Compound  System  Theory  Remark  Lattice thermal conductivity at 300 K (1e17 defects/cm³) [W/(m K)]  Lattice thermal conductivity at 300 K (1e18 defects/cm³) [W/(m K)]  Lattice thermal conductivity at 300 K (1e19 defects/cm³) [W/(m K)]  Lattice thermal conductivity at 300 K (1e20 defects/cm³) [W/(m K)]  Lattice thermal conductivity at 300 K (1e21 defects/cm³) [W/(m K)]
cubic diindium trioxide  calcium dopant on an indium site, -1 charge state on the C2 indium site, excluding phonon scattering by free carriers  r²SCAN + T-matrix and Boltzmann transport  this method missed its lab check on dopants that give free carriers; the defect's scattering is probably a little low  13.4  13.4  13.4  12.8  10.1